With r2SCAN+rVV10, we obtain for LiBaSbS3 [Pbam] a ⟨V_Bader⟩(Li) of 3.6 Å3, a ⟨V_Bader⟩(Ba) of 26.6 Å3, a ⟨V_Bader⟩(Sb) of 28.6 Å3 and a ⟨V_Bader⟩(S) of 32.5 Å3.